crystal; symmetry; theory; remark; Ti3Ni2Al–Ti3Ag2Al mixing energy (P4/mmm endmembers as reference) [meV atom⁻¹]
Ti6NiAg3Al2; I4mm; GAM; doubtful: it includes the strain energy of another functional's geometry; 37.59